First-principles data

Crystal & Space group & Case & Method & Remark & Result \\
\hline
Pb2SnBr6 & R-3m & at 3 GPa & LDA & - & lowest optical phonon at the zone centre (negative if imaginary) 26.53 cm⁻¹ \\
ZnPbSn$_{2}$P$_{3}$Sb & No. 1 & - & PET-OMAD-S (machine-learned potential) & - & lowest optical phonon at the zone centre (negative if imaginary) 47.50 cm⁻¹ \\
YGa$_{4}$AlAs$_{6}$ & No. 156 & - & GGA-PBEsol & - & hole mass (harmonic mean over directions) 0.216 m_e \\
Ca$_{4}$Sn$_{6}$AlZn & No. 1 & - & GGA-PBEsol & - & formation energy -0.47 eV/atom \\
HfTiAu$_{2}$ & No. 99 & -2.25% (001) biaxial strain & HSE12 & - & density of states within about 0.2 eV of the Fermi level 0.337 states/eV per atom; mean Fermi velocity 6.471 10⁵ m/s; energy relative to the unstrained cell 12.67 meV/atom; mean in-plane stress, positive in tension -4.895 GPa \\
CdNS$_{3}$ & No. 148 & - & r²SCAN & - & density of states within about 0.4 eV of the Fermi level 0.164 states/eV per atom \\
Sr$_{2}$Ca$_{4}$TeSe$_{5}$ & No. 12 & - & r²SCAN & - & hole mass (harmonic mean over directions) 0.482 m_e; energy of mixing from SrCa2Te3 and SrCa2Se3 in the P-3m1 structure 11.80 meV/atom \\
SrAlSi$_{2}$ & No. 164 & - & HSE06 & - & calculated band gap 0.00 eV \\
Hf$_{2}$NS & No. 194 & - & GGA-PBEsol & without LO-TO splitting & highest zone-center phonon 558 cm-1 \\
CaCu$_{2}$Sn & No. 166 & - & PET-MAD-S 1.6 (machine-learned potential) & without LO-TO splitting & highest zone-center phonon 210 cm-1 \\
Cs$_{2}$PbCl$_{2}$At$_{2}$ & No. 139 & +1% strain applied along the [110] axis & B3LYP & - & calculated smallest direct gap 3.477 eV \\
Cs$_{2}$CaTe$_{2}$ & No. 72 & - & PET-OMat-S (machine-learned potential) & - & volume 51.6 Å³/atom \\
Ga$_{4}$P$_{3}$Sb & No. 38 & - & LC-ωPBE & - & volume 21.3 Å³/atom \\
CaLa2Pd3 & P4/mmm & - & HSE06 & - & volume 24.2 Å³/atom \\
ScNaS$_{2}$ & No. 166 & same cell size and shape as ScInS$_{2}$ & WC & - & calculated smallest direct gap 1.979 eV \\
Pb$_{4}$Se$_{3}$Te & No. 44 & - & MACE-MPA-0 (machine-learned potential) & doubtful: it relaxed to a cell whose proportions differ from the given one's by over 8% & volume 38.3 Å³/atom \\